DFT results

Within r2SCAN + SOC, Cs2Pt in P63/mmc (remark: The undoped crystal's own electrons and holes change the coefficient by 10 μV/K or more up to 10¹⁸ per cm³ at 900 K, and the second set's often at heavier doping and lower temperature too. Those values hang on the gap, and on giving electrons and holes the same relaxation time. HSE06 gives these bands a gap of 2.17 eV; The holes are so heavy that they may hop rather than move in bands, which the calculation assumes) is found to have an intrinsic σ/τ along the a axis at 900 K of 0.0021 ×10¹⁸ per Ω m s and a σcc/τ at zero doping and T = 900 K of 0.0070 ×10¹⁸ per Ω m s.